1. Y<sub>2</sub>GeAs in #63: DFT-LDA (remark: doubtful: it includes the strain energy of another functional's geometry) E<sub>f</sub> -1.28 eV atom⁻¹
2. SnS in I4/m, (110) surface, 11.8 Å film: DFT (PBEsol) electron affinity χ 4.22 eV; vs measured: SnS (Pnma): electron affinity 3.65 eV (single crystal, 300 K, XPS and IPES)
3. BaSr<sub>2</sub>Zn in #99: HSE06 hybrid DFT (remark: doubtful) mean Fermi speed 3.440 10⁵ m/s
4. Mn2Ga3 in P4/m, Pb substituting for Ga (next to 8 Ga and 4 Mn), 1 in 18: r2SCAN+rVV10 substitutional energy 2.02 eV
5. V5Mo in P-3m1, neutral Mo vacancy, 36-atom cell: HSE06 hybrid DFT density of states within about 0.4 eV of the Fermi energy 1.077 states/eV per atom
6. MgCu<sub>2</sub>SiS<sub>3</sub>Se in #8, Cl-on-S substitution (site 1 of 2), sublattice concentration 1/15: BEEF-vdW net spin magnetization integrated over the cell 0.999 μB, largest local spin magnetic moment μ<sub>spin</sub> 0.243 μB
7. Tl<sub>2</sub>PbHfS<sub>4</sub> in #15: AM05 calculated largest eigenvalue gap in the neighborhood of the Fermi level 0.814 eV, calculated energy gap between occupied and unoccupied states 0.814 eV
8. rock salt MgSe in #225, Nb-on-Mg substitution, sublattice concentration 1/16: r2SCAN meta-GGA lattice parameter a 5.468 Å, average distance from the impurity site to the 6 nearest atoms 2.746 Å, atomic volume change ΔΩ/Ω<sub>0</sub> 0.217 %
9. (100)-oriented Mg<sub>4</sub>LaIr<sub>2</sub> surface in #136, film thickness 8.4 Å: HSE06 hybrid DFT density of states within about 0.2 eV of the Fermi energy 0.227 states/eV per atom
10. BaLaAuTe3 in Cmcm, Co substituting for Au, 1 in 6: r2SCAN+rVV10 (remark: doubtful: it includes the strain energy of another functional's geometry) substitutional energy 0.59 eV
11. Co2AuS4 in I41/amd, Cu substituting for Au, 1 in 4: r2SCAN+rVV10 density of states within about 0.4 eV of the Fermi energy 0.425 states/eV per atom
12. (001)-oriented LaSbO<sub>4</sub> surface in #15, film thickness 4.1 Å: r2SCAN meta-GGA surface energy σ 0.80 J m⁻²